Simulation summary

Compound	Space group	Method	Result
CH5B9Br5Cs	P4/nmm	r2SCAN+rVV10	mean onsite force constant of the cesium atoms 19 N/m; mean onsite force constant of the boron atoms 400 N/m; mean onsite force constant of the carbon atoms 671 N/m; mean onsite force constant of the hydrogen atoms 173 N/m; mean onsite force constant of the bromine atoms 105 N/m
Hf4TiC5	I4/m, No. 87	r²SCAN	mean onsite force constant of the hafnium atoms 310 N/m; mean onsite force constant of the titanium atoms 201 N/m; mean onsite force constant of the carbon atoms 231 N/m
CaCuP4O12	C2/c, No. 15	r²SCAN	mean onsite force constant of the calcium atoms 147 N/m; mean onsite force constant of the copper atoms 163 N/m; mean onsite force constant of the phosphorus atoms 1026 N/m; mean onsite force constant of the oxygen atoms 388 N/m
BaCuTiS3	Cmcm, No. 63	r²SCAN	mean onsite force constant of the barium atoms 72 N/m; mean onsite force constant of the copper atoms 83 N/m; mean onsite force constant of the titanium atoms 95 N/m; mean onsite force constant of the sulfur atoms 118 N/m
SrVTeO6	P312, No. 149	r²SCAN	mean onsite force constant of the strontium atoms 88 N/m; mean onsite force constant of the vanadium atoms 381 N/m; mean onsite force constant of the tellurium atoms 706 N/m; mean onsite force constant of the oxygen atoms 222 N/m
VRhAs	Pnma	r²SCAN	mean onsite force constant of the vanadium atoms 118 N/m; mean onsite force constant of the rhodium atoms 201 N/m; mean onsite force constant of the arsenic atoms 216 N/m
Ta9NbO25	I-4, No. 82	r²SCAN	mean onsite force constant of the tantalum atoms 531 N/m; mean onsite force constant of the niobium atoms 709 N/m; mean onsite force constant of the oxygen atoms 245 N/m
Cu(NO3)2 (copper dinitrate)	P-1, No. 2	r2SCAN+rVV10	mean onsite force constant of the copper atoms 184 N/m; mean onsite force constant of the nitrogen atoms 901 N/m; mean onsite force constant of the oxygen atoms 386 N/m
CoTe6O13	P-1, No. 2	r2SCAN+U	mean onsite force constant of the cobalt atoms 133 N/m; mean onsite force constant of the tellurium atoms 391 N/m; mean onsite force constant of the oxygen atoms 194 N/m
hexagonal copper(I) ferrite	-	r2SCAN+U	mean onsite force constant of the copper atoms 170 N/m; mean onsite force constant of the iron atoms 225 N/m; mean onsite force constant of the oxygen atoms 217 N/m
MnAl2TeO8	Cmmm, No. 65	r2SCAN+U	mean onsite force constant of the manganese atoms 490 N/m; mean onsite force constant of the aluminum atoms 286 N/m; mean onsite force constant of the tellurium atoms 765 N/m; mean onsite force constant of the oxygen atoms 284 N/m
albite (NaAlSi3O8)	-	r²SCAN	mean onsite force constant of the sodium atoms 39 N/m; mean onsite force constant of the aluminum atoms 479 N/m; mean onsite force constant of the silicon atoms 784 N/m; mean onsite force constant of the oxygen atoms 381 N/m
MgZn3O4	Cm, No. 8	r²SCAN	mean onsite force constant of the magnesium atoms 218 N/m; mean onsite force constant of the zinc atoms 177 N/m; mean onsite force constant of the oxygen atoms 206 N/m
LaPtAlO6	P312, No. 149	r²SCAN	mean onsite force constant of the lanthanum atoms 104 N/m; mean onsite force constant of the platinum atoms 755 N/m; mean onsite force constant of the aluminum atoms 260 N/m; mean onsite force constant of the oxygen atoms 204 N/m
AgFeO4	P-1, No. 2	r2SCAN+U	mean onsite force constant of the silver atoms 233 N/m; mean onsite force constant of the iron atoms 339 N/m; mean onsite force constant of the oxygen atoms 208 N/m
Ba3Zr2MoO9	C2/m, No. 12	r2SCAN+U	mean onsite force constant of the barium atoms 96 N/m; mean onsite force constant of the zirconium atoms 349 N/m; mean onsite force constant of the molybdenum atoms 414 N/m; mean onsite force constant of the oxygen atoms 162 N/m